Simulation summary

When CsKTe3 (Imm2) is calculated with r²SCAN+rVV10, the crystal density is 4.62 g/cm^3, the ΔE vs. competing phases is 23 meV per atom and the cohesion energy is 2.71 eV per atom.
We ran r2SCAN on TiMo intermetallic (Imma) and found that its crystal density is 7.48 g/cm^3, its cohesion energy is 5.27 eV per atom and its density of states at the Fermi level is 1.11 per eV per atom.
We ran r2SCAN on the lutetium copper sulfide LuCuS₂ (Pnma) and found that its crystal density is 6.38 g/cm^3, its ΔE vs. competing phases is -16 meV per atom and its cohesion energy is 5.09 eV per atom.
We ran r²SCAN+rVV10 on InGa3SeS3 (R3m) and found that its crystal density is 4.41 g/cm^3, its ΔE vs. competing phases is 43 meV per atom and its cohesion energy is 3.66 eV per atom.
We ran r²SCAN+rVV10 on the calcium copper silicide CaCuSi (P-6m2) and found that its crystal density is 3.68 g/cm^3, its ΔE vs. competing phases is 22 meV per atom, its cohesion energy is 4.14 eV per atom and its density of states at the Fermi level is 0.46 per eV per atom.
We ran r2SCAN on Yb2AlGe2 (P4/mbm) and found that its crystal density is 8.21 g/cm^3, its ΔE vs. competing phases is 0 meV per atom, its cohesion energy is 3.79 eV per atom and its density of states at the Fermi level is 0.86 per eV per atom.
When the cesium bismuth oxide Cs₃BiO₃ (P2₁3) is calculated with r²SCAN+rVV10, the crystal density is 5.73 g/cm^3, the ΔE vs. competing phases is -106 meV per atom and the cohesion energy is 3.46 eV per atom.
We ran r2SCAN on PrB₂C₂ (P4/mbm) and found that its crystal density is 5.48 g/cm^3, its ΔE vs. competing phases is -97 meV per atom and its density of states at the Fermi level is 0.19 per eV per atom.
We ran r²SCAN+rVV10 on KAsF₆ (R-3) and found that its crystal density is 2.74 g/cm^3 and its cohesion energy is 3.81 eV per atom.
We ran r²SCAN+rVV10 on the copper indium bromide CuInBr₄ (P-42c) and found that its crystal density is 4.66 g/cm^3, its ΔE vs. competing phases is 44 meV per atom and its cohesion energy is 2.86 eV per atom.
When the lanthanum gold silicide LaAu₂Si₂ (I4/mmm) is calculated with r2SCAN, the crystal density is 9.99 g/cm^3, the ΔE vs. competing phases is -33 meV per atom, the cohesion energy is 4.70 eV per atom and the density of states at the Fermi level is 0.26 per eV per atom.
When Pd₃P₂S₈ (P-3m1) is calculated with r²SCAN+rVV10, the crystal density is 3.57 g/cm^3, the ΔE vs. competing phases is -43 meV per atom and the cohesion energy is 3.84 eV per atom.
When Pt₂SeCl₂ (I-4m2) is calculated with r2SCAN, the crystal density is 7.76 g/cm^3 and the ΔE vs. competing phases is -37 meV per atom.
We ran r²SCAN+D4 on 3R-MoS₂ (R3m) and found that its crystal density is 4.89 g/cm^3 and its ΔE vs. competing phases is -256 meV per atom. When it is measured, the density is 5.0098 g/cm³ (3R, single crystal).
When the titanium niobium sulfide TiNbS₆ (Pm) is calculated with rev-vdW-DF2, the crystal density is 3.80 g/cm^3, the ΔE vs. competing phases is 10 meV per atom and the density of states at the Fermi level is 0.20 per eV per atom.
When Ni₆HgIn₅ intermetallic (Pmm2) is calculated with r²SCAN+rVV10, the crystal density is 9.27 g/cm^3, the cohesion energy is 3.79 eV per atom and the density of states at the Fermi level is 0.386 per eV per atom.